First-principles data

r2SCAN with the gap of HSE06, with independent particles gives Al4 C4 Mg3 Se1 in R-3m, No. 166 an optical constant k of the film at 633 nm of 0.00 and a thin-film refractive index (n) at λ = 633 nm of 2.73.

r2SCAN with the gap of HSE06, with independent particles predicts that O21 Pb7 Sn3 Ti4 in R3, No. 146 has an optical constant k of the film at 633 nm of 0.00 and a thin-film refractive index (n) at λ = 633 nm of 2.47.